- vacant oxygen site near the boundary between the Al2O3 overlayer and arsenic-terminated GaAs(001), 1.8 Å into amorphous Al2O3 from interface 1, the upper As-terminated GaAs(001) face against Al2O3: HSE06 hybrid DFT (remark: one site in one model; one charge is only metastable; the glass itself may hold the carrier; this method missed its lab check) ε(0/-1) − E_VBM, GaAs 1.51 eV, ε(0/-2) − E_VBM, GaAs 1.47 eV, ε(-1/-2) − E_VBM, GaAs 1.42 eV
- V_As near the HfO2/GaAs(110) interface, depth 0.9 Å into GaAs from interface 1 (top GaAs(110)/HfO2 interface), bonded to 3 Ga and 1 Hf: HSE06 hybrid DFT (remark: one site in one model; includes a wider rearrangement of the stack; the defect moves or rebonds away from this site; not converged with the cell's size; this method missed its lab check) ε(-1/-3) − E_VBM, GaAs 1.04 eV, E_c − E(-1/-3), GaAs 0.21 eV, thermodynamic transition level ε(-1/-3) relative to the valence band maximum of amorphous HfO2 4.53 eV, energy from the -1/-3 transition level up to the amorphous HfO2 CBM 1.03 eV
- As vacancy near the interface of Al0.25Ga0.75As strained in-plane to the GaAs(001) lattice, 6.4 Å into the GaAs from interface 1, site bonded to 4 Ga: r2SCAN meta-GGA (remark: one site in one model; one charge is only metastable; the same calculation in HSE06 missed its lab check) ε(+3/+2) − E_VBM, GaAs -0.16 eV, ε(+3/+1) − E_VBM, GaAs -0.28 eV, ε(+2/+1) − E_VBM, GaAs -0.40 eV
- interstitial H near the interface of pseudomorphic In0.5Ga0.5P on GaAs(001), 4.2 Å into the GaAs from interface 1, bonded to 1 As + 1 Ga at charge +1, bonded to 1 Ga at charge -1: HSE06 hybrid DFT (remark: one site in one model; a metastable level; its depth differs with its charge; this method missed its lab check) ε(0/-1) − E_VBM, GaAs 0.41 eV, E_c − E(0/-1), GaAs 0.84 eV, ε(0/-1) − E_VBM, In0.5Ga0.5P 0.76 eV, E_c − E(0/-1), In0.5Ga0.5P 1.00 eV